{"formula": "MnFeB8", "sg": "C2/m", "xc": "PET-OMat-S (machine-learned potential)", "lowest optical phonon at the zone centre (negative if imaginary) [cm⁻¹]": 224.0}
{"formula": "nickel (Ni)", "sg": "Im-3m", "xc": "LDA", "remark": "doubtful: the cell is unstable against strain in DFT", "elastic constant C11 [GPa]": 203.0, "elastic constant C12 [GPa]": 249.9, "elastic constant C44 [GPa]": 175.8}
{"formula": "TiZrN2", "sg": "P-6m2", "xc": "PBEsol", "resistivity times mean free path, ρλ (along c) [10⁻¹⁶ Ω m²]": 8.091}
{"formula": "Ga2AlAs3", "sg": "P3m1", "xc": "GW (G0W0 from PBE)", "calculated smallest direct gap [eV]": 1.253}
{"formula": "FeZrVO6", "sg": "C2/m", "xc": "PBE+U", "net magnetic moment [μB per atom]": 0.00}
{"formula": "YGa3N4", "sg": "Pm-3m", "case": "on the lattice of ScGa3N4", "xc": "SevenNet-0 (machine-learned potential)", "longitudinal speed of sound in a polycrystal [km/s]": 8.517, "transverse speed of sound in a polycrystal [km/s]": 4.331, "elastic Debye temperature [K]": 663.9}
{"formula": "Co4GeSi3", "sg": "R3", "case": "at 7.5 gigapascals", "xc": "B3LYP", "remark": "doubtful: the step to a band edge, which was taken from another method's bands, may not hold here", "calculated band gap [eV]": 0.58}
{"formula": "Sr3NbRu2O9", "sg": "Cmmm", "xc": "MACE-MPA-0 (machine-learned potential)", "shear modulus (Hill average) [GPa]": 60.03, "Young's modulus (Hill average) [GPa]": 159.4}
{"formula": "ReMoS4", "case": "sheet, +1.6% in-plane uniaxial strain perpendicular to the shortest lattice vector, other dimensions fixed", "xc": "PBEsol", "density of states within about 0.2 eV of the Fermi level [states/eV per atom]": 0.496, "energy relative to the unstrained cell [meV/atom]": 1.820, "uniaxial stress, positive in tension [N/m]": 1.448}
{"formula": "BiVP2Br2", "sg": "P-6m2", "xc": "LDA", "density of states within about 0.2 eV of the Fermi level [states/eV per atom]": 0.549}
{"formula": "Ti2SiGe3", "sg": "Pc", "xc": "PBE", "calculated band gap [eV]": 0.00}
{"formula": "SnWO5", "sg": "Pmn21", "case": "-3.6% uniaxial strain along [001]", "xc": "PBEsol", "lattice constant a [Å]": 3.858, "lattice constant b [Å]": 3.874, "lattice constant c [Å]": 12.97, "density [g/cm³]": 6.554, "mean distance to the nearest neighbour [Å]": 1.879, "shortest distance from O to its first shell of neighbours [Å]": 1.775}
{"formula": "RuCo2Si6", "sg": "P-3m1", "xc": "MACE-MPA-0 (machine-learned potential)", "formation energy [eV per atom]": -0.41}
{"formula": "CoNiO4", "sg": "R-3m", "case": "-1.5% uniaxial strain along [11-20]", "xc": "PBE+D3(BJ)", "net magnetic moment [μB per atom]": 0.16}
{"formula": "Pb2ZrSnSe6", "sg": "Cm", "xc": "PBEsol", "lattice constant a [Å]": 12.74, "lattice constant b [Å]": 8.654, "lattice constant c [Å]": 5.689, "density [g/cm³]": 5.856, "mean distance to the nearest neighbour [Å]": 2.591, "β of the conventional cell [°]": 96.87}
{"formula": "Ba2SnRuO6", "sg": "P4/mmm", "xc": "WC", "density of states within about 0.2 eV of the Fermi level [states/eV per atom]": 0.341, "spin polarisation near the Fermi level [%]": -17.18}
{"formula": "NbW", "sg": "Pm-3m", "xc": "PBEsol", "remark": "doubtful: it includes the strain energy of another functional's geometry", "energy relative to the Cmmm order [meV/atom]": 9.103}
{"formula": "Cd2Zn2S3Se", "sg": "P3m1", "xc": "HSEsol", "calculated smallest direct gap [eV]": 1.532}
{"formula": "FePd2PtNi4", "sg": "P4mm", "xc": "EAM (force field)", "volume [Å³ per atom]": 12.3}
{"formula": "vanadium diselenide (VSe2)", "case": "sheet", "xc": "r2SCAN+rVV10", "remark": "doubtful", "work function [eV]": 4.97}
{"formula": "wurtzite BAs", "sg": "P63mc", "case": "+2% biaxial strain in the (0001) plane, other dimensions held", "xc": "PBE", "mean distance to the nearest neighbour [Å]": 2.108, "shortest distance from B to its first shell of neighbours [Å]": 2.108, "longest distance from B to its first shell of neighbours [Å]": 2.114}
{"formula": "TaCr4CN4", "sg": "P3m1", "xc": "PW91", "density of states within about 0.2 eV of the Fermi level [states/eV per atom]": 0.589}
{"formula": "BaAg2Se2", "sg": "P-3m1", "xc": "HSEsol", "calculated band gap [eV]": 1.47}
{"formula": "C15 CaPd2", "xc": "MACE-MPA-0 (machine-learned potential)", "volume [Å³ per atom]": 19.4}